Computed values

Sr2SiO4 (space group I4/mmm), on the lattice of Ca2SiO4 / r2SCAN / static dielectric constant ε_0: 10.6
Hg2Zn2TeS3 (space group Cm) / HSE06 / mean atomic volume: 24.9 Å³ per atom
CaPdGa2Ge (space group I4mm) / r2SCAN / density of states within about 0.2 eV of the Fermi energy: 0.297 states/eV per atom / direction-averaged Drude plasma frequency: 5.174 eV / intraband plasma energy for polarisation parallel to the basal plane: 5.562 eV / free-carrier plasma energy in the c direction: 4.295 eV / orientation-averaged ρλ product: 15.29 10⁻¹⁶ Ω m² / bulk resistivity × MFP, basal plane: 13.89 10⁻¹⁶ Ω m²
HgPb3S4 (space group P-43m) / TPSS / E_f: -0.26 eV per atom
RbSnH2 (space group C2) / PBEsol / calculated E_g: 1.83 eV
Zn2SiO4 (zinc silicate) (space group Cmc21) / HSE06 / ρ: 5.898 g cm⁻³ / nearest-neighbor distance averaged over all atoms: 1.848 Å / lattice parameter along the a axis: 2.756 Å / cell length b: 9.576 Å / c: 9.510 Å / mean Zn–neighbor distance (4 nearest neighbors): 2.066 Å; vs experimental value: Zn2SiO4 (willemite, R-3): density = 4 g/cm³
HfSTe (space group P-3m1) / rVV10 (remark: without LO-TO splitting) / highest-frequency Γ mode without LO–TO splitting: 291 1/cm
Ba2PtCuSb2 (space group Amm2) / vdW-DF-C09 / density of states within about 0.4 eV of the Fermi energy: 0.439 states/eV per atom